DFT results

compound; symmetry; functional; remark; E_f [eV per atom]
monoclinic Sb4S4I3Cl; #8; r2SCAN+D3(BJ); -; -0.48
tetragonal TiMo3C2N2; #139; HSE06; doubtful: it includes the strain energy of another functional's geometry; -0.32